{"compound": "ScGe₄Te₂", "space_group": "#166", "method": "DFT-r2SCAN", "heat of formation [eV atom⁻¹]": -0.41}
{"compound": "NaGdRu₃Si₃", "space_group": "#129", "method": "DFT-r2SCAN", "V/N [Å^3/atom]": 17.6}
{"compound": "Cs3MgI5", "space_group": "I4/mcm", "system": "(100) surface", "method": "r2SCAN+rVV10", "surface energy [J/m^2]": 0.18}
{"compound": "NaInAl₂Se₄", "space_group": "#97", "method": "r2SCAN+rVV10", "V/N [Å^3/atom]": 24.1}